DFT results

At the ωB97X-D3(BJ) level, the gas-phase ligand exchange via proton transfer NbI5 + HN(CH3)2 → Nb(N(CH3)2)I4 + HI shows an internuclear separation of the reacting Nb–I bond in the first reactant of 2.60 Å, a Mayer bond order (MBO) of the reactive Nb–I bond in the first reactant of 1.27, a q_Hirshfeld(Nb) in the first reactant of 0.46 e, a second reactant's reacting H–N bond length of 1.01 Å and a MBO(H–N) for the reacting bond in the second reactant of 0.98.